{"formula": "monoclinic zirconia", "case": "Li-on-Zr substitution (Li_Zr), charge -2, spin 1/2, about C1 symmetry, nucleus: Zr with 7 O at 2.05 to 2.27 Å, 4.77 Å from the atom with the most spin", "xc": "DD-PBE0 on HSE06 geometries", "remark": "this charge is never the stable one; the isotropic part lacks core polarization", "⁹¹Zr anisotropic hyperfine coupling constant b (A∥ = a + 2b) [MHz]": -0.71}